Computed values

| Crystal | Space group | Case | Theory | Mean atomic volume [Å^3/atom] |
|---|---|---|---|---|
| Fe5Pt3 | I-4m2 | at 6 gigapascals | MEAM (force field) | 12.7 |
| Sc2TaCo2 | Cmmm | - | r²SCAN | 17.1 |
| Ga4AlAs5 | I-4 | +1.5% biaxial strain in the (001) plane | GFN1-xTB (tight binding) | 23.9 |
| Au2In2Bi | P-3m1 | - | rMS-RPBEl | 25.0 |